First-principles data

At the rev-vdW-DF2 level, the band of the O-H stretch of hydrogen-bonded OH bonded to Si (mixed with the O-H stretch of weakly hydrogen-bonded OH bonded to Hf and Si; the lower in wavenumber of 2 such; one mode per cell) at the reacting site after the step O-HfCl3* + HCOOH → O-HfCl2(O2CH)* + HCl (earlier: HfCl4 binds at O-H and loses Cl as HCl) on α-cristobalite SiO2(101) with 4.9 single silanols per nm² (1.6 nm² cell) (remark: not checked against measurements; the product may have lower forms) shows an out-of-plane IR intensity per cell of 150 km/mol.